Simulation summary

Crystal & Case & Functional & Minimum adsorbate–surface C–Si distance [Å] & d_C–H of the adsorbed species [Å] \\
\hline
CH adsorbed on Co/Si-terminated CoSi(100) precovered with 15.4 Si per nm² & 1.17 nm² cell & rev-vdW-DF2 & 1.89 & 1.10 \\